Ga4C in P-43m by MS2 → volume 16 Å³ per atom
BaPb2As2O8 in P1 by DFT-PBE → volume 16 Å³ per atom